When a 2D form of Mo3S4Te2 is calculated with hybrid DFT (HSE06) (remark: doubtful), the ionization potential (IP) is 5.1 eV.